## FeRbTe2 (C2/c), constrained to the KFeTe2 lattice
MS2 results
theoretical band gap: 0.48 eV

## TaTiN2 (P4/mmm), +2.4% biaxial strain in the (001) plane
revPBE results
density of states within about 0.2 eV of the Fermi level: 0.474 states/eV per atom
mean Fermi velocity: 7.873 10⁵ m/s
mean in-plane stress, positive in tension: 14.84 GPa

## Fe (Fm-3m)
DFT (PBEsol) results
remark: doubtful
elastic constant C12: 220.4 GPa
largest spin moment on one atom: 0.416 μB
Poisson's ratio (Hill average): 0.238
longitudinal speed of sound in a polycrystal: 7.655 km/s
observed: Fe (Im-3m): longitudinal speed of sound = 5.96 km/s (bulk (plate) velocity); Fe (cubic): Poisson's ratio = 0.2945 (298 K); Fe (γ (fcc)): ordered moment = 0.7 μB (for Fe, precipitates in fcc copper, 1.5-4.6 K, neutron diffraction)

## VInO3 (R3c), [0001] axis strained uniaxially by -3.6%
WC results
density of states within about 0.2 eV of the Fermi level: 0.579 states/eV per atom
spin polarisation near the Fermi level: 94.08 %
largest spin moment on one atom: 1.574 μB